Compound	Symmetry	System	Method	Remark	Result
La₂Rh₄InSn₃	P4̄m2	neutral In-on-Sn antisite defect (In_{Sn}) (5-fold site), 30-atom supercell	SG4	-	density of states within about 0.4 eV of the Fermi level 0.710 states/eV per atom
MgHf₂C	R3m	(112̄0) slab, 4.9 Å thick film	PBEsol	-	calculated band gap 0.00 eV
Pd₃Au	I4/mmm	(100) slab, 9.8 Å thick film	v2-sregTM	-	work function 5.19 eV
Y₄N₂Te₃	C2/m	(010) slab, 4.0 Å thick film	HLE16	-	ionization potential 6.56 eV
Rh₅Ni₄	I4/mmm	-	HSE06	-	net moment 1.06 μB per atom
Mg₄ZnSTe₃Se	P1	-	r2SCAN	-	volume 28.7 Å³ per atom
LiTl₂TiCl₆	-	slab model of the (101̄0) surface, ~12 Å thick, indexed on the ordered crystal's axes	PBEsol	-	density of states within about 0.2 eV of the Fermi level 0.611 states/eV per atom; spin polarisation near the Fermi level 99.99 %; largest spin moment on one atom 0.801 μB
NiCuIn₄	P4/mmm	-	PBEsol	without LO-TO splitting	top optical phonon 196 cm⁻¹
Mo2SeTe3	Pm	sheet, 1 layer	LDA	doubtful	work function 4.66 eV
Cs2KInCl6	Fm-3m	(110) surface, 15.4 Å film	PBEsol	-	ionization potential 6.56 eV
SrPtAs₂	Cmcm	-	BEEF-vdW	-	density of states within about 0.4 eV of the Fermi level 0.342 states/eV per atom
CaVB₄	P6/mmm	(112̄0) slab, 9.1 Å thick film	r2SCAN	-	surface energy 2.05 J/m²
Rh₃Cu	C2/m	neutral interstitial O atom (Oᵢ), 32-atom supercell	r2SCAN	-	largest shift of a host atom 0.131 Å
AgZnGa	P3m1	(112̄0) slab, 5.8 Å thick film	r²SCAN+D3(BJ)-ATM	doubtful	density of states within about 0.2 eV of the Fermi level 0.357 states/eV per atom
Ti₃C₂N	Immm	(010) slab, 6.4 Å thick film	HSE06	doubtful: it includes the strain energy of another functional's geometry	surface energy 1.70 J/m²
SrLaAsSe	R3m	Br substitutional on Se (Br_{Se}), substitution level 1/7	HSE06	-	calculated widest gap near the Fermi level 1.419 eV; calculated gap between filled and empty levels 0.000 eV